First-principles data

crystal	system	method	remark	result
O_Si defect 3.0 Å beneath the Co/Si-terminated (100) surface of CoSi	O relaxes off the site	BEEF-vdW on rescaled rev-vdW-DF2 geometries	the same calculation in rev-vdW-DF2 missed its lab check on pure metals; the clean slab may be magnetic	O_Si defect formation energy with chemical potentials from gas-phase H$_{2}$O minus H$_{2}$ for O and the elemental solid for Si 3.66 eV
(001) face of bare monoclinic HfO$_{2}$	ordered monolayer of the thiol C12H26S (R-SH → RS* + H*, R = dodecyl, H* on a surface anion)	BEEF-vdW on rev-vdW-DF2 geometries	not checked against measurements; a small difference, which magnifies errors; at one density or more, includes a rearrangement of the surface	reaction energy per additional molecule as coverage goes from 2.53 to 3.79 nm⁻² (negative if favourable) -1.3 eV
gaseous Zn(EtCp)2	name: bis(ethylcyclopentadienyl)zinc	ωB97M-V//ωB97X-D3(BJ)	-	proportion of Zn 4s character in the extra electron's orbital at the rearranged anion geometry 55 %; proportion of C 2p character in the extra electron's orbital at the rearranged anion geometry 26 %; weight of the added electron's orbital outside the occupied free-atom shells after rearrangement of the anion 17 %; √⟨r²⟩ for the orbital holding the added electron in the rearranged anion 2.3 angstrom
gas-phase ion-pair formation e⁻ + GaMe2(SH) → GaMe(SH)⁺ + CH3⁻ + e⁻	-	B2GP-PLYP-D3(BJ)//ωB97X-D3(BJ)	not checked against measurements	thermodynamic threshold energy at 0 K 9.76 eV